Calculated properties

tetragonal VZn2Ga intermetallic [P4/mmm, No. 123] by r2SCAN+SOC => DOS within ~0.4 eV of E_F 0.321 states/eV per atom
monoclinic S3 Se5 Sn2 V2 [Cm, No. 8], nanosheet, 1 ML by HSE12s => magnetization M 0.2 μ_B/atom
orthorhombic PtAu intermetallic [Cmmm, No. 65] by PET-MAD-S 1.6 (machine-learned potential) => average volume per atom 16 Å³ per atom
orthorhombic Hf2 Ir3 Ru3 Sc3 Zr1 [Imm2, No. 44] by r²SCAN => transverse sound velocity v_t of the polycrystalline aggregate 2.810 km s⁻¹, Debye temperature from elastic constants 364.2 K
A15 Nb3Sn [Pm-3n], Pd substituting for Sn, 1 in 8 by r²SCAN => energy of substitution 0.6 eV
orthorhombic lithium manganese bromide (Li2MnBr4) [Cmmm, No. 65], Pt incorporated on the Li sublattice, substitution level 1/8 by r²SCAN => unit-cell edge length a 7.946 Å, lattice parameter b 10.98 Å, lattice parameter c 3.909 Å, average distance from the dopant site to its 6 nearest neighbors 2.833 Å, volume change per atom 2.258 %
tetragonal At1 N1 Th1 [P4/nmm, No. 129], neutral H interstitial, supercell size: 24 atoms, reference: pure elements by rVV10 => defect formation energy 1.9 eV
tetragonal calcium palladium silver antimonide (Ca2Pd4AgSb3) [P-4m2, No. 115], neutral Ag on the Pd site (site 3 of 3), supercell size: 30 atoms, reference: pure elements by WC (remark: doubtful: it includes the strain energy of another functional's geometry) => defect formation energy 0.9 eV
rhombohedral barium chromium oxide (Ba3Cr2O8) [R-3m, No. 166], Ca incorporated on the Ba sublattice (6-fold site), substitution level 1/6 by HSE12s => net μ_spin per cell 4 μB, maximum local spin moment 0.883 μB
MgTi4InC2 [P-6m2], Pb substituting for Mg, 1 in 4 by PBEsol => energy of substitution -1.4 eV
rhombohedral ordered In0.5Al0.5Te [R3m, No. 160], (11-20) facet, 10.1-Å-thick slab by PET-OMAD-S (machine-learned potential) => E_surf 0.3 J m-2
orthorhombic titanium nickel silicide (TiNi3Si4) [Pmc21, No. 26], neutral missing Ni atom (12-fold site), 32-atom simulation cell by vdW-DF3-opt2 => DOS within ~0.4 eV of E_F 0.445 states/eV per atom
Y2Pd4InGe3 [C222], Ta substituting for Y, 1 in 6 by PBEsol => energy of substitution 3.0 eV
hexagonal WAl5 intermetallic [P6322, No. 182], Ir incorporated on the W sublattice, substitution level 1/8 by r2SCAN-L (remark: doubtful: it includes the strain energy of another functional's geometry) => energy of substitution -0.7 eV
Bi3AsSe3 [P21/m] by LDA => harmonic mean of the directional hole effective masses 0.294 m₀
triclinic Ba2Sr2Ca3 intermetallic [P-1, No. 2], (100) facet, 7.7-Å-thick slab by SOGGA (remark: doubtful: it includes the strain energy of another functional's geometry) => E_surf 0.5 J m-2
CuGeAsTe [R3m], neutral As interstitial, 28-atom cell, from the pure elements by r2SCAN+SOC (remark: doubtful: it includes the strain energy of another functional's geometry) => defect formation energy 2.0 eV
orthorhombic ScNiCu intermetallic [Cmcm, No. 63], (100) facet, 5.9-Å-thick slab by PET-OMat-S (machine-learned potential) => E_surf 1.6 J m-2
Ba2CuN2 [I4/mmm], (100) surface, 8.0 Å film by PBEsol => work function Φ 1.9 eV
cubic HfV2O7 [Pa-3, No. 205], Lu incorporated on the Hf sublattice, substitution level 1/4 by DD-RSH-CAM (remark: doubtful: the run may have ended in a false, metastable or unconverged electronic or spin state) => calculated max. energy gap near E_F 4.742 eV, calculated gap between the highest occupied and lowest unoccupied levels 0.000 eV
tetragonal RuRhCoAl3 intermetallic [P4mm, No. 99], Ga incorporated on the Al sublattice (next to 4 Rh and 4 Ru), substitution level 1/12 by r²SCAN => energy of substitution 0.8 eV
F1 N1 Sr2, (001)-oriented film, ≈13-Å-thick layer by HSE06 => ionisation energy 2.9 eV
trigonal potassium iridium fluoride (K2IrF6) [P-3m1, No. 164] by GAM => calculated max. energy gap near E_F 2.265 eV, calculated gap between the highest occupied and lowest unoccupied levels 0.000 eV
Ca2MnPt4Ga3 [P-4m2], neutral N interstitial, 30-atom cell, from the pure elements by r²SCAN => defect formation energy 0.8 eV
orthorhombic FeNi5 intermetallic [Cmmm, No. 65], (010) facet, 15.6-Å-thick slab by LDA => work function Φ 4.7 eV
orthorhombic titanium tungsten molybdenum telluride (Ti2WMoTe8) [Pmm2, No. 25], Cr incorporated on the Mo sublattice, substitution level 1/4 by rVV10 => energy of substitution 0.1 eV
tetragonal C4 Hf5 N1 [I4/m, No. 87] by PET-OMat-S (machine-learned potential) (remark: without LO-TO splitting) => ω_max(Γ) 627 1/cm
Mg2Zn4S5Se [Cm], neutral S vacancy (site 5 of 5), 36-atom cell, from the pure elements by r²SCAN => defect formation energy 4.1 eV
hexagonal ordered Zr0.5Ti0.5Pd3 [P63/mmc, No. 194] by rev-vdW-DF2 (remark: doubtful: it includes the strain energy of another functional's geometry) => ΔH_f -0.7 eV per atom
Ag2CuAlSe4 [I-4], neutral O interstitial, 32-atom cell, from the pure elements by PBEsol => defect formation energy -1.1 eV
rhombohedral La1 S1 Se1 Tl1 [R3m, No. 160], (11-20) facet, 6.4-Å-thick slab by HSE06 => E_surf 0.6 J m-2
tetragonal As1 F5 Fr2 O1 [I4mm, No. 107], (100) facet, 9.5-Å-thick slab by TASK => electron affinity 0.7 eV